hexagonal Cu1 Hf1 P1 (space group P-6m2, hexagonal) / DFT-PBEsol / average volume per atom: 14 Å³/atom
gamma-TiAl (space group P4/mmm, tetragonal), +1.2% shear strain between [001] and [110] / DFT-r2SCAN / average distance from each atom to its closest neighbor: 2.815 Å / minimum distance from Ti to its nearest neighbors: 2.815 Å / longest Ti–neighbour distance in the first coordination sphere: 2.858 Å
monoclinic Ag1 Ba1 Cu1 Ge1 Sn1 (space group C2, monoclinic), on the lattice of BaAuAgSnGe / DFT-r2SCAN / density of states N(E) averaged over approximately EF ± 0.2 eV: 0.379 states/eV per atom
monoclinic Ir7 Ni1 Ta4 (space group C2/m, monoclinic), +1% biaxial strain in the (001) plane / r2SCAN+rVV10+SOC / average volume per atom: 15 Å³/atom
orthorhombic Bi1 I1 Zn1 (space group Cmcm, orthorhombic), on the lattice of ZnSbI / HSE06+D3(BJ) / calculated energy band gap: 0.5 eV
tetragonal Ni1 Ta1 (space group P4/nmm, tetragonal) / LAK / calculated energy band gap: 0.0 eV
rhombohedral Hf2 Pt1 V3 (space group R-3m, rhombohedral) / DFT-r2SCAN / a: 5.080 Å / length of lattice vector c: 13.09 Å / mass density: 12.00 g cm⁻³ / average distance from each atom to its closest neighbor: 2.703 Å / minimum distance from Hf to its nearest neighbors: 2.983 Å / longest Hf–neighbour distance in the first coordination sphere: 3.278 Å
triclinic F2 H3 (space group P1, triclinic) / r2SCAN+D3(BJ) (remark: without LO-TO splitting) / highest-frequency Γ mode without LO–TO splitting: 4389 cm^-1